{"compound": "2H-WSe2", "space_group": "P63/mmc", "system": "-3% uniaxial strain along [0001]", "method": "r2SCAN+rVV10", "energy relative to the unstrained structure [meV atom⁻¹]": 3.497, "σ_uniaxial (tensile > 0) [GPa]": -1.863}